First-principles data

- Fe$_{2}$BaOS$_{2}$ (Pmmn, no. 59): r²SCAN and HSE06 optical permittivity ε$_{opt}$ 6.22, ε$_{0}$ − ε$_{∞}$ 6.95, optical index n 2.49, birefringence 0.639, reflectivity below the band gap 0.183, optical polarizability 18.5 Å³ per formula unit
- CdI2-type VI$_{2}$ (P$\bar{3}$m1, no. 164): r²SCAN+U+rVV10 and HSE06 optical permittivity ε$_{opt}$ 4.51, ε$_{0}$ − ε$_{∞}$ 0.81, optical index n 2.12, birefringence 0.216, reflectivity below the band gap 0.129, optical polarizability 12.6 Å³ per formula unit
- FeCsP$_{2}$O$_{7}$ (P2$_{1}$/c, no. 14): DFT-HSE06 optical permittivity ε$_{opt}$ 2.94, optical index n 1.71, birefringence 0.024, reflectivity below the band gap 0.069, optical polarizability 14.7 Å³ per formula unit
- AcOCl (P4/nmm, no. 129): DFT-r2SCAN optical permittivity ε$_{opt}$ 3.77, ε$_{0}$ − ε$_{∞}$ 9.49, optical index n 1.94, birefringence 0.036, reflectivity below the band gap 0.103, optical polarizability 7.42 Å³ per formula unit
- κ-Al$_{2}$O$_{3}$: DFT-r2SCAN optical permittivity ε$_{opt}$ 3.03, ε$_{0}$ − ε$_{∞}$ 8.32, optical index n 1.74, birefringence 0.010, reflectivity below the band gap 0.073, optical polarizability 4.32 Å³ per formula unit [measured: Al2O3 (phase not stated): electronic permittivity = 3.1 (from n squared), refractive index = 1.77 (at 589 nm); Al2O3 (sapphire, R-3c): size of the birefringence = 0.008 (single crystal, at 1053 nm)]
- CaFe2O4-type Ho$_{2}$BaO$_{4}$: DFT-HSE06 optical permittivity ε$_{opt}$ 3.83, optical index n 1.96, birefringence 0.027, reflectivity below the band gap 0.105, optical polarizability 12.4 Å³ per formula unit
- TiAuF$_{6}$ (P$\bar{1}$, no. 2): DFT-HSE06 optical permittivity ε$_{opt}$ 2.86, optical index n 1.69, birefringence 0.162, reflectivity below the band gap 0.066, optical polarizability 9.90 Å³ per formula unit
- CoPS (Pca21): DFT-HSE06 optical permittivity ε$_{opt}$ 13.3, optical index n 3.65, birefringence 0.048, reflectivity below the band gap 0.325, optical polarizability 7.58 Å³ per formula unit